TiSn3O8 [#71]
functional: r2SCAN+rVV10
compression modulus: 219 GPa

Sr12Co10O27 [P1]
functional: r2SCAN+U
compression modulus: 100 GPa